- ordered In0.5Ga0.5P (R3m, rhombohedral), R3m order with 25% unlike pairs: DFT-r2SCAN energy of formation -0.40 eV/atom
- TaMo2Ni (R-3m): DFT-HSE06 (remark: doubtful: it includes the strain energy of another functional's geometry) energy of formation 0.41 eV/atom
- MgTaIr2 (Fm-3m, cubic): DFT-r2SCAN energy of formation -0.62 eV/atom
- Co2AuAl4 (Imm2, orthorhombic): DFT-PBEsol energy of formation -0.28 eV/atom
- PtS (P63mc, hexagonal): RPA@r2SCAN energy of formation 0.08 eV/atom; vs experimental value: PtS (cooperite, P42/mmc): formation enthalpy = -81.6 kJ/mol, or -0.423 eV/atom
- IrAuF6 (R-3, rhombohedral): DFT-PBEsol energy of formation -1.17 eV/atom
- Ni6Ag2Sn4BiSb (P1, triclinic): DFT-PBEsol energy of formation -0.14 eV/atom
- InGeP (P3m1, trigonal): DFT-PBEsol energy of formation -0.01 eV/atom
- IrOBr (Pmmn, orthorhombic): r2SCAN+D3(BJ) energy of formation -0.42 eV/atom
- Y2Rh5P2 (P4/mmm, tetragonal): r2SCAN+rVV10 energy of formation -1.08 eV/atom
- Zn2Hg3S2Te3 (Cm, monoclinic): MACE-MPA-0 (machine-learned potential) energy of formation -0.31 eV/atom
- SrCaMgH6 (P3m1): DFT-HSE06 energy of formation -0.45 eV/atom
- Ag4Zn2Si2SeSTe6 (P1, triclinic): MACE-MPA-0 (machine-learned potential) energy of formation -0.24 eV/atom
- CaAu5Si2 (Immm, orthorhombic): PET-MAD-S 1.6 (machine-learned potential) energy of formation -0.32 eV/atom
- ScSnN2 (P4/mmm, tetragonal): DFT-PBEsol energy of formation -0.74 eV/atom
- Ti2FeCu (P4/mmm, tetragonal): RPA@r2SCAN energy of formation -0.19 eV/atom